Calculated properties

BaCa₂Pt₇B₂ (R3̄m) by DFT-r2SCAN -> resistivity × MFP, worst axis 34.6 ×10⁻¹⁶ Ω m²
Sc2Pt4InGe (Amm2) by DFT-r2SCAN -> resistivity × MFP, worst axis 44.8 ×10⁻¹⁶ Ω m²
Y8GeTe4S3 (R-3m) by r²SCAN+rVV10 -> resistivity × MFP, worst axis 55.6 ×10⁻¹⁶ Ω m²
Ta₆Mo (C2/m) by DFT-r2SCAN -> resistivity × MFP, worst axis 9.83 ×10⁻¹⁶ Ω m²